[r2SCAN+rVV10] K2PmDySe4 [P2/m]: ΔHf = -2.05 eV per atom
[r2SCAN] Sc6PS5 [C2/m]: ΔHf = -2.07 eV per atom
[r2SCAN] ScCo3Al2 [P-3m1, no. 164]: ΔHf = -0.44 eV per atom
[r2SCAN] Mg8Rh2Ag [Cmmm, no. 65]: ΔHf = -0.23 eV per atom
[r2SCAN] Y2NiAu3Ga4 [P-4m2, no. 115]: ΔHf = -0.64 eV per atom
[r2SCAN+U] SrNiF4 [P21/c, no. 14]: ΔHf = -3.26 eV per atom
[r2SCAN+rVV10] Rb5P2Br2 [Cmce, no. 64]: ΔHf = -1.13 eV per atom
[r2SCAN+rVV10] ordered CaSe0.75S0.25 [P2/c, no. 13]: ΔHf = -2.37 eV per atom